Zr2Sc16As6P9S3 (P1), far pair by HISS → near-Fermi-level density of states (DOS, window half-width ≈ 0.4 eV) 0.212 states/eV per atom
Mg₂Sr₃ (P4/mmm), neutral vacancy on the strontium sublattice (V_Sr) (site 4 of 4), 40-atom cell by MS1 → near-Fermi-level density of states (DOS, window half-width ≈ 0.4 eV) 0.963 states/eV per atom
ZnTi₃N (Cmcm) by r2SCAN+rVV10 → near-Fermi-level density of states (DOS, window half-width ≈ 0.4 eV) 0.648 states/eV per atom
ordered Ti₂Ga₀.₅Al₀.₅N (P-6m2), neutral aluminum on the titanium site (Al_Ti) (site 2 of 2), 32-atom cell by HSE → near-Fermi-level density of states (DOS, window half-width ≈ 0.4 eV) 0.307 states/eV per atom
AgMoZr₆ (C2/m) by r²SCAN → near-Fermi-level density of states (DOS, window half-width ≈ 0.4 eV) 1.025 states/eV per atom
BaPtPd2Ga4 (R-3m), neutral Pd-on-Ga antisite (4-fold site), 32-atom cell by r2SCAN+SOC → near-Fermi-level density of states (DOS, window half-width ≈ 0.4 eV) 0.355 states/eV per atom
Al₃RhCa₂ (R-3m), neutral vacancy on the rhodium sublattice (V_Rh), 24-atom cell by mBEEF → near-Fermi-level density of states (DOS, window half-width ≈ 0.4 eV) 0.484 states/eV per atom
fluorite-type PtSn₂ (Fm-3m), Re replacing Sn, 1 in 16 by r²SCAN → near-Fermi-level density of states (DOS, window half-width ≈ 0.4 eV) 0.381 states/eV per atom, spin polarisation near the Fermi level 6.15 %, M_tot per cell 2.038 μ_B, maximum atom-resolved spin moment 1.638 μ_B
Al₂NiPd₃Zr₂ (P3m1) by SCAN+rVV10 → near-Fermi-level density of states (DOS, window half-width ≈ 0.4 eV) 0.527 states/eV per atom
Zn₃AuMg₂ (Fmmm) by r²SCAN → near-Fermi-level density of states (DOS, window half-width ≈ 0.4 eV) 0.263 states/eV per atom
FeMnMo₂V₄ (Pmm2) by mBEEF (remark: doubtful: the average over energy may be far from the value at the Fermi level itself, and can even change the other way) → near-Fermi-level density of states (DOS, window half-width ≈ 0.4 eV) 0.586 states/eV per atom
D019 YMg₃, magnesium-site manganese (Mn_Mg), 1 in 18 by GGA-PBEsol → near-Fermi-level density of states (DOS, window half-width ≈ 0.4 eV) 0.798 states/eV per atom, spin polarisation near the Fermi level -4.69 %, M_tot per cell 3.372 μ_B, maximum atom-resolved spin moment 3.897 μ_B
W₃Hf₃C₄Si₂ (P3m1), hafnium-site niobium (Nb_Hf) (site 2 of 3), 11.1% Nb by MS2 (remark: doubtful: the cells may differ in a second way, such as a distortion that only some of them made, so their differences needn't come from the stated change) → near-Fermi-level density of states (DOS, window half-width ≈ 0.4 eV) 0.373 states/eV per atom
AuSr₂ (Pnnm), neutral vacancy on the strontium sublattice (V_Sr), 24-atom cell by GGA-PBEsol → near-Fermi-level density of states (DOS, window half-width ≈ 0.4 eV) 0.593 states/eV per atom
Al₅TaTi₄ (P2/m), neutral tantalum on the titanium site (Ta_Ti) (next to 8 Al and 4 Ti), 30-atom cell by r2SCAN+SOC → near-Fermi-level density of states (DOS, window half-width ≈ 0.4 eV) 0.677 states/eV per atom
AuPd₁₄Zr (P4/mmm), neutral vacancy on the palladium sublattice (V_Pd) (site 1 of 5), 32-atom cell by r2SCAN+SOC → near-Fermi-level density of states (DOS, window half-width ≈ 0.4 eV) 1.091 states/eV per atom
Au₂Pd₅V (I4/mmm) by HSE (remark: doubtful: a missing or small moment may come from starting with too little spin, or none) → near-Fermi-level density of states (DOS, window half-width ≈ 0.4 eV) 0.450 states/eV per atom
ordered Hf₀.₂₅Zr₀.₇₅N (P-6m2), hafnium-site niobium (Nb_Hf), 1 in 4 by HSE → near-Fermi-level density of states (DOS, window half-width ≈ 0.4 eV) 0.212 states/eV per atom
TaNb2Ge2 (P4/mbm) by rVV10 → near-Fermi-level density of states (DOS, window half-width ≈ 0.4 eV) 0.554 states/eV per atom
BiSn₂In₉ (P4/mmm), neutral indium on the tin site (In_Sn), 24-atom cell by HSE (remark: doubtful: the cells may differ in a second way, such as a distortion that only some of them made, so their differences needn't come from the stated change) → near-Fermi-level density of states (DOS, window half-width ≈ 0.4 eV) 0.435 states/eV per atom
Al₄ZnFe₃ (P4/mmm) by GGA-PBEsol → near-Fermi-level density of states (DOS, window half-width ≈ 0.4 eV) 0.818 states/eV per atom, maximum atom-resolved spin moment 0.000 μ_B
GaY₄TeSe₂ (P2/m) by r2SCAN+rVV10 → near-Fermi-level density of states (DOS, window half-width ≈ 0.4 eV) 0.351 states/eV per atom
W2Mo3AlN6 (P3m1) by HSE → near-Fermi-level density of states (DOS, window half-width ≈ 0.4 eV) 0.453 states/eV per atom
CuThAsO (P4/nmm) by GGA-PBEsol → near-Fermi-level density of states (DOS, window half-width ≈ 0.4 eV) 0.059 states/eV per atom
NbTa₂Hf₃C₆ (P-3m1), neutral tantalum on the hafnium site (Ta_Hf) (site 2 of 2), 36-atom cell by r²SCAN → near-Fermi-level density of states (DOS, window half-width ≈ 0.4 eV) 0.266 states/eV per atom
PtCo₂ (I4/mmm), neutral vacancy on the cobalt sublattice (V_Co), 27-atom cell by GGA-PBEsol → near-Fermi-level density of states (DOS, window half-width ≈ 0.4 eV) 1.068 states/eV per atom, spin polarisation near the Fermi level -53.62 %, M_tot per cell 32.86 μ_B, maximum atom-resolved spin moment 1.905 μ_B
Nb₅AsTe₂ (Pm), far pair by r²SCAN → near-Fermi-level density of states (DOS, window half-width ≈ 0.4 eV) 0.608 states/eV per atom, pair binding energy (negative = bound) -1.147 eV
TaW6Mo (Cmmm) by rev-vdW-DF2 → near-Fermi-level density of states (DOS, window half-width ≈ 0.4 eV) 0.421 states/eV per atom
Ni₅Rh₂Ir (I4/mmm), neutral rhodium on the iridium site (Rh_Ir), 32-atom cell by r²SCAN → near-Fermi-level density of states (DOS, window half-width ≈ 0.4 eV) 1.170 states/eV per atom, spin polarisation near the Fermi level -45.34 %, M_tot per cell 26.09 μ_B, maximum atom-resolved spin moment 0.991 μ_B
CoMnTa₂ (P4/mmm), neutral vacancy on the manganese sublattice (V_Mn), 32-atom cell by GGA-PBEsol → near-Fermi-level density of states (DOS, window half-width ≈ 0.4 eV) 0.825 states/eV per atom, spin polarisation near the Fermi level 8.38 %, M_tot per cell 11.2 μ_B, maximum atom-resolved spin moment 1.208 μ_B
InMgLi₂ (Fm-3m) by r2SCAN+SOC → near-Fermi-level density of states (DOS, window half-width ≈ 0.4 eV) 0.274 states/eV per atom
SnZnAu₂Sr (I-4m2), zinc-site copper (Cu_Zn), 1 in 5 by optB88-vdW → near-Fermi-level density of states (DOS, window half-width ≈ 0.4 eV) 0.448 states/eV per atom